Q: What does r²SCAN give for NiAuIn2 in Imm2, no. 44?
A: The EFG V_zz (Ni) is 1.04 ×10²¹ V/m², the η_Q(Ni) is 0.56, the abs(C_Q) for Ni is 4.08 MHz and the maximum nickel nuclear quadrupole resonance (NQR) frequency is 2.14 MHz.

Task: estimate the r2SCAN+U result for Cs2Cr(NO3)5 in P3_221, no. 154.
Answer: compression modulus 13 GPa

Q: What does r²SCAN give for Pd2Tl in Pnma (remark: metallic, and in good metals electrons carry most of the heat)?
A: The K/μ is 4.42, the longitudinal wave speed c_L is 3.56 km/s, the transverse acoustic velocity is 1.48 km/s, the Debye sound velocity v_D is 1.68 km/s, the Debye characteristic temperature is 193 K and the κ_ph,min is 0.54 W/(m·K).

Task: estimate the r2SCAN+rVV10 result for NpS2Cl2 in C2/m, no. 12.
Answer: m*_h (13° off [101]) 4.1 m0, m_h* (∥ b) 14 m0 and m*_h (13° off [10−1]) 15 m0

Task: estimate the r2SCAN+rVV10 result for OsIBr3 in Cc, no. 9.
Answer: shortest Os–Br bond length 2.41 angstrom and shortest Os–I bond length 2.57 angstrom

Task: estimate the r2SCAN+rVV10 result for RbLuMnTe3 in Cmcm, no. 63.
Answer: a-axis hole effective mass 0.33 m0, effective mass of holes in the c direction 1.9 m0 and m_h* (∥ b) 2.2 m0

Task: estimate the r²SCAN result for BaSrSn4 in P2/m.
Answer: nearest-neighbour Sn–Sn distance 2.91 angstrom, shortest Sr–Sn bond length 3.39 angstrom and shortest Ba–Sn bond length 3.45 angstrom

Q: What does r²SCAN give for MgIn4Bi in Cmcm, no. 63?
A: The unscreened free-electron (Drude) plasma energy is 5.76 eV, the minimum Drude plasma frequency over polarization directions is 5.10 eV, the lowest plasmon energy is 11.33 eV, the −ε′/ε″ (633 nm) is 1.3, the percentage of solar radiation absorbed by an opaque slab is 16 % and the VLT (10 nm film) is 14 %.

Q: What does r2SCAN+U give for FrNpF6 in P-1, no. 2?
A: The shortest Np–F bond length is 2.07 angstrom and the shortest Fr–F bond length is 3.16 angstrom.

Q: What does r²SCAN give for hcp Pb?
A: The nearest-neighbour Pb–Pb distance is 3.51 angstrom.

Q: What does HSE06 give for Sr3ZnIrO6 in C2/c?
A: The calculated energy band gap is 1.41 eV.

Task: estimate the r2SCAN+rVV10 result for Sn-119 Mossbauer data on La6Sn2BiSe3 in C2/m, no. 12.
Answer: δ_IS (Sn, rel. to CaSnO3 or SnO2) 1.99 mm/s, quadrupolar splitting for Sn -0.07 mm/s, EFG V_zz (Sn) 0.84 ×10²¹ V/m² and η_Q(Sn) 0.03

Q: What does r²SCAN give for BaAg3Sn in Imma?
A: The R(450 nm) is 53 %, the R(550 nm) is 56 %, the R(633 nm) is 61 % and the R(650 nm) is 61 %.

Q: What does r2SCAN+rVV10 give for Cs6H2ClF3 in C2/m, no. 12?
A: The EFG V_zz (H) is 0.02 ×10²¹ V/m², the η_Q(H) is 0.36, the abs(C_Q) for H is 0.0014 MHz, the maximum hydrogen nuclear quadrupole resonance (NQR) frequency is 0.0012 MHz, the EFG V_zz (Cl) is 0.28 ×10²¹ V/m² and the η_Q(Cl) is 0.98.

Q: What does r²SCAN give for Ti4CrMn5 in P4/mmm, no. 123?
A: The resistivity–mean free path product along the worst axis is 14.1 ×10⁻¹⁶ Ω m² and the transport spin polarisation is -14 %.

Task: estimate the r2SCAN shifted to the HSE06 gap result for Na3Ho2BiO6 in C2/m, no. 12.
Answer: long-wavelength limit of the optical refractive index n_∞ 1.99, high-frequency relative permittivity 3.98, index of refraction at 589 nm 2.05, long-wavelength birefringence 0.128, birefringence value (Δn) at λ = 589 nm 0.134 and constringence 24